Simulation summary

When the reaction NH3(g) → NH2* + H* (dissociative adsorption) at two bonded surface atoms (bare Si and bare Si) on otherwise H-terminated Si(110) (surface supercell of 1.25 nm²) is calculated with transition-state theory on HSE06-D3(BJ)//r2SCAN+rVV10 with a ωB97M-V cluster correction (remark: r2SCAN+rVV10 missed its lab check on barriers), the log10 of the rate constant of crossing the barrier in s⁻¹ (from the adsorbed state, 1000 °C) is 8.6.
When the Si vacancy on Ni/Si-terminated fluorite NiSi2(331) (bulk-truncated surface, most stable termination) is calculated with r2SCAN + transition-state theory with r2SCAN vibrations (remark: this method missed its lab check on pure metals' adatoms; this ideal face wouldn't be stable in equilibrium), the log10 of the defect's own diffusion coefficient in cm²/s at 300 °C (along [-110]) is -10.4.
When the aqueous cleavage of the Si-C bond of Si(OH)3-CH2OH (a cluster model of a low-k film, as made or after a plasma) by HF2⁻ (3 further explicit waters, etchant at 1 mol/L, associative path) is calculated with PBE0-D3(BJ)/SMD//B3LYP-D4 (remark: this method missed its lab check; the change with temperature is unreliable; B3LYP-D4 and ωB97M-V disagree, so the saddle may be misplaced), the log10 of the Eyring rate per bond in s⁻¹ (80 °C, 1 mol/L of etchant) is -9.2.
When an O atom (neighbours Ga at 1.86 Å (which has 4 O), In at 2.13 Å (4 O), In at 2.14 Å (5 O); 2.62 Å from the defect) at an O vacancy (charge +1; the missing O was bonded to 2 In, 1 Ga and 1 Zn; nearest metals Ga at 1.9 Å, Zn at 2.0 Å, In at 2.2 Å, In at 2.3 Å and In at 3.7 Å) in InGaZnO₄ quenched into the amorphous state at 270 K ps⁻¹ is calculated with r2SCAN (remark: a learned potential made the glass; it may ionize in a larger cell; this form is never the stable one in HSE06), the net s spin on the atom (in its PAW sphere) is 0.013 electrons and the net p spin on the atom (in its PAW sphere) is 0.022 electrons.
We ran LAK with a full core hole on r2SCAN geometries on an O atom (neighbours Ga at 1.82 Å (which has 4 O), Ga at 1.86 Å (5 O), In at 2.25 Å (6 O)) in In-Ga-Zn oxide (amorphous, 1:3:2 metal atomic ratio) (sample 1, generated by quenching, no defect introduced, smeared by 1 eV, energy axis anchored to the peak position measured for ZnO) (remark: such values missed their lab check; a learned potential made the glass) and found that its peak energy of the O K-edge absorption (5th of 5 peaks) is 545.1 eV.
We ran HSE06 on a Co-on-Al substitution in zinc blende aluminium phosphide (remark: this method missed its lab check) and found that its lowest stable charge is -1 e.
We ran RPBE//rev-vdW-DF2 on Al(acac) adsorbed on Mo(110) (acac: acetylacetonate) (remark: the same calculation in rev-vdW-DF2 missed its lab check) and found that its formation energy (against Al(s), CH4(g), H2O(g) and H2(g)) is 4.44 eV.
We ran r2SCAN on HSE06 geometries on interstitial O in hafnia (Pca2₁) (charge -1, spin 1/2, about C1 symmetry, nucleus: O with 3 Hf at 2.01 to 2.22 Å, 3.93 Å from the atom with the most spin) (remark: this charge is never the stable one; the electron may be partly the host's own; in a test radical the isotropic part was over 25% off the all-electron value) and found that its isotropic ¹⁷O hyperfine coupling a is -3.44 MHz and its axial ¹⁷O hyperfine coupling b (A∥ = a + 2b) is -4.01 MHz.
When the reaction [C2H5O]* + MoO2Cl2 → Cl* + [C2H5O]MoO2Cl at a full inhibitor layer of ethanol (bound by EtOH + OH* → C2H5O* + H2O; 3.4 per nm²), less one molecule per cell, on amorphous SiO2 with 4.1 OH per nm² (1.45 nm² cell, gas at 10 Pa) is calculated with transition-state theory on rev-vdW-DF2//r2SCAN+rVV10 (remark: not checked against measurements; one patch of a glass that a learned potential made; the slab has a lower form; with estimated vibrations), the log10 of the net rate per site in s⁻¹, ignoring competing reactions (250 °C) is -6.9, the log10 of the net rate per site in s⁻¹, ignoring competing reactions (400 °C) is -5.5 and the log10 of the net rate per site in s⁻¹, ignoring competing reactions (550 °C) is -4.5.
When one N atom replacing one O atom in amorphous In-Ga-Zn oxide (In:Ga:Zn atomic ratio 1:1:2) (site: O, original neighbors: Zn 1.93 Å, Zn 2.01 Å, In 2.08 Å, Zn 2.11 Å) is calculated with DD-PBE0 (remark: a learned potential made the glass; not checked against measurements, and a related check on crystals missed; one site in one model), the transition level below conduction band (+1/-1) is 1.11 eV and the transition level above valence band (+1/-1) is 2.39 eV.
We ran r2SCAN molecular dynamics on one impact of a neutral 6.8 eV Xe atom on pristine platinum (111) surface (θi = 30° from the normal, impact parameters b1 = 0.85 Å and b2 = 1.93 Å (both top-layer Pt), Ts = 0 K, depth = 0 at the topmost host atom, negative above) (remark: one trajectory, not a mean) and found that its kinetic energy of the projectile (at 1.3 fs) is 6.86 eV, its kinetic energy of the projectile (at 24 fs) is 6.91 eV, its kinetic energy of the projectile (at 44.4 fs) is 6.92 eV, its kinetic energy of the projectile (at 64.9 fs) is 6.64 eV, its kinetic energy of the projectile (at 86.4 fs) is 5.33 eV and its kinetic energy of the projectile (at 118.6 fs) is 1.45 eV.
When the F-43m phase of InP with Cd-for-In substitution at 6.25% of the In positions (doping level 1.2×10²¹ cm⁻³) (neutral dopants in a periodic supercell, lattice constants fixed at the undoped r2SCAN+rVV10 values, without SOC) is calculated with TASK on r2SCAN geometries (remark: not checked against measurements), the Fermi level below the valence band edge (undoped host with as many holes in rigid bands) is 0.286 eV and the density of states at the Fermi level (undoped host with as many holes in rigid bands) is 6.8e+21 per eV per cm³.
When wurtzite GaN with B on 16.7% of the cation sites ((0001) film at -2% biaxial strain, one quasi-random Ga40B8N48 cell, uniform polarization reversal through the layered hexagonal structure) is calculated with PBEsol, the spontaneous polarization (half the charge switched along c) is 149.9 μC/cm².
We ran r2SCAN on polar orthorhombic (Pca21) Hf0.5Zr0.5O2 with Gd on 6.25% of the cation sites and compensating vacancies on 1.56% of the O sites ((111) film at +1% biaxial strain, one quasi-random Hf15Zr15Gd2O63 cell) (remark: not checked against measurements) and found that its mean static permittivity (at fixed strain) is 25.2, its static permittivity normal to the film (at fixed strain) is 24.2, its mean optical permittivity is 4.81, its static permittivity along the long axis a (at fixed strain) is 21.2, its static permittivity along b (at fixed strain) is 26.8 and its static permittivity along the polar axis c (at fixed strain) is 27.8.
When cubic Laves phase Al2La (Fd-3m) is calculated with r2SCAN (remark: not checked against measurements), the share of the projected density of states at the Fermi level (La s orbitals) is 2 %, the share of the projected density of states at the Fermi level (La p orbitals) is 3 %, the share of the projected density of states at the Fermi level (La d orbitals) is 43 %, the share of the projected density of states at the Fermi level (La f orbitals) is 5 %, the share of the projected density of states at the Fermi level (Al s orbitals) is 3 % and the share of the projected density of states at the Fermi level (Al p orbitals) is 43 %.
When an O vacancy with added NH near the interface of amorphous HfO₂ on amorphous In₂O₃ (within non-crystalline HfO₂, 5.4 Å from interface no. 1) is calculated with r2SCAN (remark: one site in one model; the passivant doesn't stay bonded at the defect; a nearby site is lower; a lower state of another sort isn't counted; includes a wider rearrangement of the stack; the same calculation in HSE06 missed its lab check), the transition level above valence band of amorphous In2O3 (+4/+2) is 0.63 eV and the transition level above valence band of amorphous In2O3 (+2/0) is 0.64 eV.
We ran r2SCAN on rhombohedral (R3m) InGaZnO₄ in which 4% of the Ga is replaced by Sn ([Sn] = 4.9×10²⁰ cm⁻³) (crystalline, Ga and Zn in distinct layers, ordered neutral dopants, lattice constants fixed at pristine r2SCAN values, SOC neglected) (remark: the same calculation in HSE06 missed its lab check) and found that its Fermi level above the valence band edge is 2.456 eV, its rise of the absorption edge is 0.714 eV, its optical effective mass of the electrons is 0.355 m_e and its unscreened plasma energy is 1.38 eV.
When the reaction 3 Rh(Me-amd)(CO)2(g) + 4 SiH4(g) → Rh3Si4(s) + 9/4 HMe-amd(g) + 3/4 CH3NCCH2(g) + 3/4 HCN(g) + 6 CO(g) + 8 H2(g) (HMe-amd: N,N'-dimethylacetamidine, Me-amd: N,N'-dimethylacetamidinate) is calculated with ωB97M(2) with measured sublimation enthalpies and rev-vdW-DF2's formation energy of the solid (remark: the same calculation in ωB97M-V missed its lab check), the reaction enthalpy at 298 K is -2.06 eV.
We ran optB88-vdW//rev-vdW-DF2 on H2 adsorbed on Al-terminated Al3Ta(110) (remark: the same calculation in rev-vdW-DF2 missed its lab check) and found that its adsorption energy (negative if bound) is -0.07 eV.
When a surface Ir atom (bonded to 9 Ir, and to Cl of the adsorbate; level with the adsorbate-free surface's top heavy atom; one of 4 alike) beside reacted SiMe2Cl2 (split into C2H6ClSi (on Ir) and Cl (on Ir)) on pristine iridium (111) substrate (at a coverage of 0.98/nm²) is calculated with RPBE ΔSCF on r2SCAN+rVV10 geometries (remark: its lab check passed, but had no case like this; other products may be lower), the core-level Ir 4f7/2 binding energy (from the Fermi level, calibrated to one measured line) is 60.43 eV and the core-level Ir 4f7/2 binding-energy shift (relative to the substrate's own line) is -0.38 eV.
When Ta in an interstitial position in ferroelectric LN (R3c) (using elemental reference phases for the atomic chemical potentials) is calculated with HSE06 (remark: a lower state may be missing; an unsure finite-size correction; the guest may have taken a host atom's site; a hybrid suits this metal reservoir poorly; not checked against measurements), the formation energy with Fermi level in mid gap is -6.34 eV, the most stable charge with Fermi level in mid gap is 5 e and the formation energy with Fermi level at valence band top (charge +5) is -19.42 eV.
When a hydroxyl's O at interstitial H (charge +1) in amorphous InZnO_x (In/Zn = 2/1) is calculated with r2SCAN ΔSCF (remark: a learned potential made the glass; without the cell's charged background, about 0.2 eV higher per unit of positive charge; some sites include a lasting rearrangement of the glass), the core-level O 1s binding-energy shift (relative to its element's mean in the defect-free film, mean over 8 sites) is 1.52 eV, the core-level O 1s binding-energy shift (relative to its element's mean in the defect-free film, lowest of 8 sites) is 0.94 eV and the core-level O 1s binding-energy shift (relative to its element's mean in the defect-free film, highest of 8 sites) is 2.26 eV.
We ran HSE06-D3(BJ)//r2SCAN+rVV10 with a CCSD(T) cluster correction on the reaction N-SiH2I* + NH2 → N-SiHI* + NH3 (hydrogen abstraction by a radical; following N-H* + SiH2I2 → N-SiH2I* + HI; the grafted Si is bonded to one NH of the surface) on β-Si₃N₄(0001) with NH₂ at 6.0 × 10¹⁴ cm⁻² and NH at 6.0 × 10¹⁴ cm⁻² (simulation cell of area 1.50 nm²) (remark: not checked against measurements; no other adsorption site was searched) and found that its adsorption energy before reaction (negative if bound) is -0.21 eV.
We ran transition-state theory with Eckart tunneling on PW6B95-D3(BJ)//ωB97X-D3(BJ) on the gas-phase oxidative addition Ir(hfac)(CO) + NH3 → IrH(hfac)(NH2)(CO) (hfac: hexafluoroacetylacetonate) (remark: the same calculation in ωB97M-V missed its lab check on rates; in ωB97M-V at 300 °C it's limited by collisions, so only an upper bound; overstated, as the saddle lies below the reactants; may be far slower at low pressure; the pair may be trapped as a complex) and found that its log10 of the rate constant in cm³ molecule⁻¹ s⁻¹ (100 °C, high-pressure limit) is -9.3, its log10 of the rate constant in cm³ molecule⁻¹ s⁻¹ (200 °C, high-pressure limit) is -9.2, its log10 of the rate constant in cm³ molecule⁻¹ s⁻¹ (300 °C, high-pressure limit) is -9.2 and its log10 of the rate constant in cm³ molecule⁻¹ s⁻¹ (400 °C, high-pressure limit) is -9.3.